Compound; Space group; Case; Functional; Remark; Result
CsKCd2AsP; C2/m, no. 12; -; vdW-DF2; doubtful: it includes the strain energy of another functional's geometry; energy of mixing from CsKCd2P2 and CsKCd2As2 in the P-3m1 structure 2.093 meV/atom
Li4HF3; Pm-3m, no. 221; applied [110]–[001] shear of +1.5%; r2SCAN+D4; -; "energy relative to the unstrained cell 0.352 meV/atom; shear stress 0.951 GPa"
bismuth cuprate (Bi2CuO4); P4/ncc, no. 130; -; r2SCAN meta-GGA; not the ground state; formation energy -1.16 eV per atom
K2AgLiTeSe; I212121, no. 24; -; GGA-PBEsol; -; calculated smallest direct gap 1.162 eV
TaNbCN; R3m, no. 160; -; r2SCAN+SOC; -; formation energy -0.95 eV per atom
La2CoAg3Si4; C222, no. 21; -; r2SCAN meta-GGA; not the ground state; volume 18.9 Å³ per atom
Ca3VN3; Cmcm, no. 63; -; GGA-PBEsol; -; "lowest optical phonon at the zone centre (negative if imaginary) 65.01 cm⁻¹; mean lattice thermal conductivity at 300 K 8.148 W/(m K); mean lattice thermal conductivity at 300 K with a single isotope of each element 8.227 W/(m K)"
La4S2TeSeH4; C2/m, no. 12; (001)-plane biaxial strain: +0.8%; GGA-PBEsol; -; static dielectric constant 15.4
ZrPd; P4/nmm, no. 129; lattice fixed to that of TaPd; MS-B86bl; -; density of states within about 0.2 eV of the Fermi level 0.777 states/eV per atom
Al4NP3; Amm2, no. 38; -; DFT-LDA; doubtful: it includes the strain energy of another functional's geometry; formation energy -0.71 eV per atom
Tl2KGaF6; Fm-3m, no. 225; -; BLYP; -; calculated smallest direct gap 4.645 eV
Sc2Zn2Sn; Cmmm, no. 65; -; r2SCAN meta-GGA; -; "lattice constant a 4.282 Å; lattice constant b 13.50 Å; lattice constant c 3.308 Å; density 5.892 g/cm³; mean distance to the nearest neighbour 2.681 Å"